First-principles data

Cu3Au-type CrPt$_3$, point defect Cu$_{Pt}$, 1 in 24 by EV93 -> DOS within ~0.4 eV of E$_F$ 1.079 states/eV per atom, spin polarisation of the electronic states near the Fermi level 57.81 %, net spin magnetization integrated over the cell 21.58 Bohr magnetons, maximum spin magnetic moment on a single atom 2.894 Bohr magnetons